Calculations on ordered Zr0.25Ti0.75Si2 [C222] (+1.5% biaxial strain in the (001) plane, other dimensions held) with PBE yield a mean distance to the nearest neighbour of 2.588 Å, a shortest distance from Ti to its first shell of neighbours of 2.578 Å and a longest distance from Ti to its first shell of neighbours of 2.900 Å.

Calculations on CoMnFeSn2 [Pbcm] with PBE yield a formation energy of 0.18 eV per atom.

Calculations on HfKLaO6Ti [Pmm2] (+1.2% biaxial strain in the (100) plane) with MACE-MPA-0 (machine-learned potential) yield a volume of 13.6 Å³ per atom.

With PBE, we obtain for ordered Mg0.5Zn0.5O [Cm] a formation energy of -2.06 eV per atom.

Calculations on WSiC2 [P3m1] (+3% shear strain between [11-20] and [1-100]) with SevenNet-l3i5 (machine-learned potential) yield an energy relative to the unstrained cell of 2.295 meV/atom and a shear stress of 2.114 GPa.

With PBEsol, we obtain for Al2Ga3InN6 [P31m] a bulk modulus of 183 GPa.

With PET-OMat-S (machine-learned potential), we obtain for Ag2CuAl9 [P4/mmm] (+2.4% biaxial strain in the (001) plane) a volume of 16.6 Å³ per atom.

Calculations on strontium zinc tungstate [P21/c] (-0.75% uniaxial strain along [010]) with optB88-vdW (remark: doubtful) yield an electron effective mass of 2.01 electron masses.

Calculations on HfSSe [P3m1] with rev-vdW-DF2 (remark: without LO-TO splitting) yield a highest zone-center phonon of 294 cm⁻¹.

With HSE03, we obtain for a sheet of HfTiS2Se2 (-1.6% biaxial strain in its plane) an electron affinity of 5.32 eV.

Calculations on BeInN [P21/c] with PBEsol yield a volume of 13.2 Å³ per atom.

With PET-OMat-S (machine-learned potential), we obtain for PrTiO3 [R-3c] a volume of 12.4 Å³ per atom.